formula  system  method  remark  log10 of the net rate per site in s⁻¹, ignoring competing reactions (150 °C)  log10 of the net rate per site in s⁻¹, ignoring competing reactions (250 °C)  log10 of the net rate per site in s⁻¹, ignoring competing reactions (350 °C)
methylated amorphous SiO<sub>2</sub> with 2.8 × 10¹⁴ Si-CH<sub>3</sub>/cm² and 1.4 × 10¹⁴ OH/cm² (SiOCH model)  reaction O-H* + Ta(NtBu)(NMe2)3 → O-Ta(NtBu)(NMe2)2* + HNMe2 (Ta(NtBu)(NMe2)3 = (tert-butylimido)tris(dimethylamido)tantalum) at a full inhibitor layer of (dimethylamino)trimethylsilane (bound by SiMe3(NMe2) + H* → SiC3H9* + C2H7N; 0.7 per nm²), 1.45 nm² cell, gas at 10 Pa  transition-state theory on ωB97M-V//r2SCAN+rVV10  not checked against measurements; one patch of a glass that a learned potential made; the slab may have a lower form; with estimated vibrations  0.6  -0.2  -0.7